Computed values

K2B2S3O13 (space group P1) / DFT (r2SCAN) / total magnetic moment per atom: 0.00 Bohr magnetons per atom
rhombohedral NiMn$_2$TiO$_6$ (space group R3) / r2SCAN+U / calculated lowest direct bandgap: 1.01 eV
monoclinic silver carbonate (space group P2$_1$/m) / PBE+D3 / heat of formation: -0.73 eV/atom [experiment: formation enthalpy = -120.9 kcal/mol (298 K)]
monoclinic Cs$_3$VSe$_4$ (space group P2$_1$/m) / DFT-PBE / crystal density: 3.74 g/cm3 / energy relative to competing phases: -139 meV atom⁻¹ / crystal binding energy relative to isolated atoms: 3.37 eV/atom
monoclinic Mn$_2$VO$_4$ (space group C2/m) / DFT (r2SCAN) / maximum magnetic moment on an individual atom: 3.88 μ_B / magnetisation μ$_{0M}$: 0.46 T / energetic preference for ferromagnetism over the lowest-lying alternative ordering: -32.9 meV per magnetic atom
cubic zinc chloride (space group Fd$\bar{3}$m) / hybrid DFT (HSE06) / calculated band gap: 5.70 eV
orthorhombic Ir$_3$Be$_4$B (space group Cmmm) / DFT-PBE / total magnetic moment per atom: 0.00 Bohr magnetons per atom
trigonal hafnium nitride chloride (space group P3m1) / r2SCAN+rVV10 / total magnetic moment per atom: 0.00 Bohr magnetons per atom
TlNiSb2O8 (space group #71) / DFT (r2SCAN) / maximum magnetic moment on an individual atom: 0.93 μ_B / magnetisation μ$_{0M}$: 0.00 T / energetic preference for ferromagnetism over the lowest-lying alternative ordering: -16.5 meV per magnetic atom
orthorhombic Ag$_2$NiO$_4$ (space group Imma) / DFT (r2SCAN) / crystal density: 6.79 g/cm3 / crystal binding energy relative to isolated atoms: 3.53 eV/atom / density of states at the Fermi energy: 0.236 per eV per atom
cubic Ba$_2$LuUO$_6$ (space group Fm$\bar{3}$m) / r2SCAN+U / mean atomic volume: 16.3 Å3/atom
trigonal AgPd$_2$SnSe$_4$ (space group P$\bar{3}$m1) / DFT (r2SCAN) / heat of formation: -0.23 eV/atom
tetragonal RbLiZnBr$_4$ (space group I$\bar{4}$) / DFT (r2SCAN) / heat of formation: -1.53 eV/atom
BiAsBr5Cl (space group #2) / PBE+D3 / heat of formation: -0.63 eV/atom
monoclinic nickel tetrafluoride (space group C2/m) / DFT (r2SCAN) / heat of formation: -1.54 eV/atom
cubic Ba$_2$MnTcO$_6$ (space group Fm$\bar{3}$m) / r2SCAN+U / crystal density: 6.41 g/cm3 / energy relative to competing phases: 26 meV atom⁻¹ / density of states at the Fermi energy: 0.37 per eV per atom
Tm2Pd2In (space group P4/mbm) / DFT (r2SCAN) (remark: 4f levels left out) / calculated band gap: 0.00 eV
orthorhombic SrMn$_2$H$_6$ (space group Imma) / DFT (r2SCAN) / crystal density: 3.68 g/cm3 / energy relative to competing phases: 17 meV atom⁻¹ / crystal binding energy relative to isolated atoms: 2.78 eV/atom / density of states at the Fermi energy: 0.14 per eV per atom
GdZrAu2Ga2 (space group P-6m2) / DFT (r2SCAN) / modulus of elasticity in shear: 57 GPa / elastic modulus (E): 146 GPa
orthorhombic lithium hydroxide (space group Imm2) / r2SCAN+rVV10 / crystal density: 1.88 g/cm3 / energy relative to competing phases: 105 meV atom⁻¹ / crystal binding energy relative to isolated atoms: 3.83 eV/atom [experiment: LiOH (P4/nmm): density = 1.46 g/cm³ (293 K), cohesive energy = 1111.1 kJ/mol, or 3.8387 eV per atom (standard enthalpy of atomisation at 298 K)]
Li2MoO4 (space group I-42d) / DFT-PBE / crystal density: 3.18 g/cm3 / energy relative to competing phases: 23 meV atom⁻¹ / crystal binding energy relative to isolated atoms: 5.33 eV/atom [experiment: Li2MoO4 (R-3): density = 3.03 g/cm³ (single crystal)]
hexagonal NaSnN (space group P6$_3$mc) / DFT-PBE / crystal density: 4.78 g/cm3 / energy relative to competing phases: 82 meV atom⁻¹ / crystal binding energy relative to isolated atoms: 3.25 eV/atom
cubic Cs$_3$RbI$_4$ (space group Pm$\bar{3}$m) / r2SCAN+rVV10 / mean atomic volume: 54.8 Å3/atom
triclinic TaTe$_2$Br$_6$ (space group P$\bar{1}$) / hybrid DFT (HSE06) / calculated band gap: 1.40 eV